Computed values

r2SCAN predicts that MnAl6Pb2 [P-62m, no. 189] has a magnetic moment per atom of 0.12 Bohr magnetons per atom. PET-MAD-S 1.6 (machine-learned potential) predicts that Ba6MgPbO2 [Fm-3m, no. 225] (+2% biaxial (001) strain at constant perpendicular cell length) has a ΔE vs. the undeformed cell of 6.440 meV/atom and a mean in-plane stress (negative in compression) of 1.484 GPa. optB88-vdW predicts that LaZnSi2 [P21/m] (remark: doubtful: it includes the strain energy of another functional's geometry) has an E_f of -0.44 eV per atom. PBEsol predicts that ZrMnO4 [P21/c, no. 14] has a hole effective mass (harmonic mean over directions) of 2.326 m₀ and a largest on-site spin moment of 2.617 μ_B. WC gives Co3CuInSn [P3m1, no. 156] an average DOS within approximately ±0.2 eV of the Fermi level of 0.634 states/eV per atom. PBEsol gives Ru6Al5P [Immm, no. 71] (remark: without LO-TO splitting) a maximum zone-center phonon frequency (no LO-TO splitting) of 372 cm⁻¹. HSE06 gives Sr2TaO4 [I4/mmm, no. 139] an average DOS within approximately ±0.2 eV of the Fermi level of 0.254 states/eV per atom. N12 gives CdSn3S3Te [R3m, no. 160] an E_f of -0.30 eV per atom. rVV10 gives Nb2Se [P4/nmm, no. 129] an E_f of -0.48 eV per atom. r2SCANh gives ZnGaAsS [R3m] (+0.8% biaxial strain in the (0001) plane) a calculated smallest direct gap of 1.915 eV. r2SCAN gives ordered Ti0.5Zr0.5N [C2/m, no. 12] (using the HfZrN2 cell parameters) an average DOS within approximately ±0.4 eV of the Fermi level of 0.431 states/eV per atom. PBEsol gives MnAg2Ga [P4/mmm, no. 123] a cell volume per atom of 15.4 Å³/atom. PET-OMat-S (machine-learned potential) gives AgNi8CuSn2 [P3m1, no. 156] an E_f of 0.03 eV per atom. HSE06 predicts that Ir2CoPdSi2 [P3m1, no. 156] (biaxially strained by -3% in the (0001) plane) (remark: doubtful) has a cell volume per atom of 13.2 Å³/atom. r2SCAN-L predicts that Ta2GaC [R-3m, no. 166] has an E_f of -0.44 eV per atom. vdW-DF-cx predicts that Ta2IrCo3Ni2 [Cmmm, no. 65] has a magnetic moment per atom of 0.17 Bohr magnetons per atom.